BiCuAuIn(112̄0) surface (P3m1, trigonal), t_film = 6.5 Å by r²SCAN => density of states within about 0.2 eV of the Fermi level 0.513 states/eV per atom
MnTl₂Cl₂Br₄(101) surface (I4/mmm, tetragonal), t_film = 5.7 Å by HISS => largest spin moment on one atom 3.561 μB
BaPdSnSi2 (I4mm), Cd substituting for Pd, 1 in 5 by r²SCAN => density of states within about 0.4 eV of the Fermi level 0.303 states/eV per atom
GaAg₃Sr (I4mm, tetragonal) by r2SCAN+SOC => calculated band gap 0.00 eV